Zr₂Al₂O₇ glass, one H2O molecule, static, min.-energy site, 1 cell, d(center–nearest atom) = 2.06 Å in pristine glass, min. contact d(H···O) = 1.32 Å; r²SCAN+rVV10 (remark: a learned potential made the glass; bonds of the glass change; for the intact gas, which may also react with the glass); 7th highest guest harmonic frequency in the frozen-host approximation 420 cm-1; 8th highest guest harmonic frequency in the frozen-host approximation 300 cm-1; 9th highest guest harmonic frequency in the frozen-host approximation 270 cm-1
SiO₂ (amorphous, densified), one He atom, static, min.-energy site, 1 cell, d(center–nearest atom) = 2.86 Å in pristine glass, min. contact d(He···O) = 2.87 Å; r²SCAN+rVV10 (remark: the glass is a bond-switching model); highest harmonic eigenfrequency of the guest with the glass immobilised 160 cm-1; harmonic wavenumber ν̃ of the 2nd highest guest mode in a rigid glass matrix 130 cm-1; 3rd largest harmonic wavenumber of the guest species with the host immobilized 80 cm-1
amorphous organosilica (SiCOH) with a quarter of its siloxane linkages replaced by Si-CH₂-Si (represented by Si₃₂C₁₆O₄₈H₃₂), one H2 molecule, at rest in the deepest energy well of a single cell, centered 2.77 Å from the closest atom of the undisturbed matrix, with a closest H–H contact of 2.72 Å; r²SCAN+rVV10 (remark: the glass is a bond-switching model); highest harmonic eigenfrequency of the guest with the glass immobilised 4350 cm-1; harmonic wavenumber ν̃ of the 2nd highest guest mode in a rigid glass matrix 230 cm-1; 3rd largest harmonic wavenumber of the guest species with the host immobilized 180 cm-1; 4th highest guest harmonic frequency in the frozen-host approximation 140 cm-1
a-SiOCN (11 at.% H, Si₄₀O₄₀N₁₈C₁₀H₁₄ supercell), one H2O molecule, at one cell's bottleneck, in a ring of 9 Si, 2 C, 2 N and 5 O atoms, centred 2.24 Å from the nearest atom of the undisturbed glass, closest contact O to H 2.26 Å, at the transition state; r²SCAN+rVV10 (remark: the glass is a bond-switching model; for the intact gas, which may also react with the glass); 7th highest guest harmonic frequency in the frozen-host approximation 270 cm-1; 8th highest guest harmonic frequency in the frozen-host approximation 140 cm-1
hydrogenated amorphous silicon carbonitride (SiCN:H) with 39% H (modelled as Si36N22C28H54), one Kr atom, at one cell's bottleneck, in a ring of 13 Si, 10 C and 3 N atoms, centred 1.66 Å from the nearest atom of the undisturbed glass, closest contact Kr to H 2.51 Å, at the transition state; r²SCAN+rVV10 (remark: the glass is a bond-switching model); highest harmonic eigenfrequency of the guest with the glass immobilised 140 cm-1; harmonic wavenumber ν̃ of the 2nd highest guest mode in a rigid glass matrix 100 cm-1
OSG network (SiCOH) of composition Si₂₇C₁₈O₄₅H₅₄ with 1.5 silicon atoms per CH3 group, one CO molecule, at the TS, bottleneck of one cell, d(center–nearest atom) = 1.86 Å in the unperturbed host, guest–host d_min = 2.24 Å for O···H; r²SCAN+rVV10 (remark: the glass is a bond-switching model); highest harmonic eigenfrequency of the guest with the glass immobilised 2180 cm-1; harmonic wavenumber ν̃ of the 2nd highest guest mode in a rigid glass matrix 210 cm-1; 3rd largest harmonic wavenumber of the guest species with the host immobilized 190 cm-1; 4th highest guest harmonic frequency in the frozen-host approximation 130 cm-1; 5th highest guest harmonic frequency in the frozen-host approximation 130 cm-1
amorphous silicon oxycarbide with 9% C and no H (modelled as Si42C10O64), one H2O molecule, at one cell's lowest site, centred 2.61 Å from the nearest atom of the undisturbed glass, closest contact H to O 2.09 Å, at rest; r²SCAN+rVV10 (remark: the glass is a bond-switching model; for the intact gas, which may also react with the glass); highest harmonic eigenfrequency of the guest with the glass immobilised 3830 cm-1; harmonic wavenumber ν̃ of the 2nd highest guest mode in a rigid glass matrix 3720 cm-1; 3rd largest harmonic wavenumber of the guest species with the host immobilized 1600 cm-1; 4th highest guest harmonic frequency in the frozen-host approximation 490 cm-1; 5th highest guest harmonic frequency in the frozen-host approximation 430 cm-1; 6th highest guest harmonic frequency in the frozen-host approximation 280 cm-1
hydrogenated amorphous carbon with 36 atomic percent hydrogen (simulated as C₉₆H₅₄), one CH4 molecule, at rest in the deepest energy well of a single cell, centered 2.63 Å from the closest atom of the undisturbed matrix, with a closest H–H contact of 2.10 Å; r²SCAN+rVV10 (remark: the glass is a bond-switching model); 7th highest guest harmonic frequency in the frozen-host approximation 1310 cm-1; 8th highest guest harmonic frequency in the frozen-host approximation 1310 cm-1; 9th highest guest harmonic frequency in the frozen-host approximation 1300 cm-1; 10th highest guest harmonic frequency in the frozen-host approximation 210 cm-1; 11th highest guest harmonic frequency in the frozen-host approximation 190 cm-1; 12th highest guest harmonic frequency in the frozen-host approximation 180 cm-1
Al₂O₃ glass, one He atom, static, min.-energy site, 1 cell, d(center–nearest atom) = 2.59 Å in pristine glass, min. contact d(He···O) = 2.63 Å; r²SCAN+rVV10 (remark: a learned potential made the glass); highest harmonic eigenfrequency of the guest with the glass immobilised 260 cm-1; harmonic wavenumber ν̃ of the 2nd highest guest mode in a rigid glass matrix 220 cm-1; 3rd largest harmonic wavenumber of the guest species with the host immobilized 190 cm-1
Si₃N₄ glass, one Ne atom, one cell's bottleneck, TS, ring atoms: 5 Si + 5 N, center to nearest atom of undisturbed glass: 1.28 Å, shortest contact: Ne–Si 2.08 Å; r²SCAN+rVV10 (remark: a learned potential made the glass; bonds of the glass change); highest harmonic eigenfrequency of the guest with the glass immobilised 540 cm-1; harmonic wavenumber ν̃ of the 2nd highest guest mode in a rigid glass matrix 330 cm-1
7 at.% F-doped silica glass (SiOF) modeled as Si₃₆F₈O₆₈, one HCl molecule, static, min.-energy site, 1 cell, d(center–nearest atom) = 3.05 Å in pristine glass, min. contact d(H···O) = 2.02 Å; r²SCAN+rVV10 (remark: the glass is a bond-switching model); highest harmonic eigenfrequency of the guest with the glass immobilised 2800 cm-1; harmonic wavenumber ν̃ of the 2nd highest guest mode in a rigid glass matrix 390 cm-1; 3rd largest harmonic wavenumber of the guest species with the host immobilized 300 cm-1; 4th highest guest harmonic frequency in the frozen-host approximation 110 cm-1; 5th highest guest harmonic frequency in the frozen-host approximation 80 cm-1; 6th highest guest harmonic frequency in the frozen-host approximation 50 cm-1
amorphous SiC:H dielectric whose H atomic fraction is 42% (represented by Si₄₀C₄₄H₆₀), one CH4 molecule, at rest in the deepest energy well of a single cell, centered 2.24 Å from the closest atom of the undisturbed matrix, with a closest H–H contact of 2.03 Å; r²SCAN+rVV10 (remark: the glass is a bond-switching model); 13th highest guest harmonic frequency in the frozen-host approximation 220 cm-1; 14th highest guest harmonic frequency in the frozen-host approximation 190 cm-1; 15th highest guest harmonic frequency in the frozen-host approximation 160 cm-1